Calculated properties

Within RPBE, one adsorbed Al atom on an Ni(111) substrate is found to have a nearest Ni neighbor distance in the transition-state geometry of the most favorable hop of 2.31 angstrom, a transition-state height above the clean surface's topmost atom, for the lowest-barrier hop of 1.85 angstrom, a Bader charge at the transition state of the lowest-barrier hop of 0.92 e and an absolute Hirshfeld spin moment of the adatom at the saddle point of the easiest hop of 0.10 μ_B.